{"formula": "adsorbate-free Ru(0001)", "case": "surface Ru atom (bonded to 9 Ru, and to C of the adsorbate; level with the adsorbate-free surface's top heavy atom; one of 2 alike) beside intact adsorbed C2H2, coverage 0.99 per nm²", "xc": "r2SCAN ΔSCF on r2SCAN+rVV10 geometries", "core-level Ru 3d5/2 binding energy (from the Fermi level, calibrated to one measured line) [eV]": 279.75, "core-level Ru 3d5/2 binding-energy shift (relative to the substrate's own line) [eV]": -0.25, "initial-state part of the Ru 3d5/2 shift (relative to the substrate's own line) [eV]": -0.16, "final-state (screening) part of the Ru 3d5/2 shift (relative to the substrate's own line) [eV]": -0.09}